Q: What does r2SCAN meta-GGA give for an O atom (bonded to 2 In and 1 Ga; 3.82 Å from the defect) at interstitial H (charge +1; as a hydroxyl; nearest metals Zn at 2.4 Å, In at 2.5 Å, Zn at 2.8 Å, Zn at 2.9 Å and Ga at 3.2 Å) in InGaZnO<sub>4</sub> in a low-density amorphous state at 4.75 g/cm³ (remark: such values missed their lab check; a learned potential made the glass; includes a lasting rearrangement of the glass)?
A: The ¹⁷O quadrupole coupling C_Q (eQV_zz/h) is 5.48 MHz and the EFG tensor asymmetry is 0.09.